Task: estimate the ωB97M-V/SMD//B3LYP-D4 result for the third TS of the aqueous TaO(OH)2-OTaO(OH)2 + HF reaction (Ta-O bond-breaking pathway, cluster model of Ta2O5) (6 further explicit waters, etchant at 1 mol/L, a path on which the metal first binds the new group; at this point: Ta-O breaks).
Answer: Ta-O Wiberg bond order (bond to the leaving group) 0.05, intrinsic atomic orbital charge on the central Ta 1.99 e and intrinsic atomic orbital charge on the leaving O -0.78 e